Simulation summary

Sc2In2AlN5 (R-3m)
functional: AM05
mean atomic volume: 11 Å^3/atom

Si2TeS3 (C2)
functional: DFT-PBEsol
incompressibility: 24 GPa

In2S (Cmcm), -4.5% biaxial strain in the (001) plane
functional: DFT-r2SCAN
lattice parameter along the a axis: 3.778 angstrom
lattice constant b: 12.04 angstrom
lattice constant c: 6.022 angstrom
crystallographic density Dx: 6.346 g/cm^3
mean nearest-neighbour distance: 2.658 angstrom
d_min(S–first shell): 2.628 angstrom
expt.: unstrained In2S (phase not stated): density = 5.87 g/cm³

AsSe5F (P1)
functional: r2SCAN+D3(BJ)
incompressibility: 13 GPa

Lu2ScInO (P4/mmm)
functional: DFT-PBEsol
remark: without LO-TO splitting
highest-frequency Γ mode without LO–TO splitting: 443 cm-1

t-hafnium oxide
functional: DFT-PBEsol
lowest Γ-point phonon frequency excluding acoustic modes (imaginary reported as negative): 101.7 cm-1
direction-averaged lattice contribution to the thermal conductivity at 300 K: 5.017 W/(m·K)
κL perpendicular to c at 300 K: 5.424 W/(m·K)
κph ∥ c at 300 K: 4.203 W/(m·K)
mean phonon thermal conductivity κph at 300 K, excluding phonon-isotope scattering: 5.022 W/(m·K)
expt.: HfO2 (phase not stated): thermal conductivity = 1.1 W/(m K) (298 K), thermal conductivity = 1.14 W/(m K) (298 to 698 K), thermal conductivity = 1.7 W/(m K)

Ta4NiCo (I422), uniaxial strain ∥ [001]: +0.5%
functional: EAM (force field)
remark: without LO-TO splitting
highest-frequency Γ mode without LO–TO splitting: 299 cm-1

Al5BN6 (P31m), uniaxial strain ∥ [0001]: +2%
functional: DFT-r2SCAN
mean atomic volume: 10 Å^3/atom